DFT results

crystal & space group & theory & percent change in lattice parameter a per 1% change in volume & percent change in lattice parameter c per 1% change in volume \\
\hline
stannite CuZn$_{2}$GaSe$_{4}$ & I$\bar{4}$2m & r2SCAN & 0.34 & 0.32 \\